DFT results

compound & symmetry & functional & electronic density of states near the Fermi level (within about 0.2 eV) [states/eV per atom] \\
\hline
Ti$_2$RhPtGa$_2$ & No. 187 & HSE06 & 0.426 \\
Ti3NiRh2 & P4/mmm & r2SCAN & 1.192 \\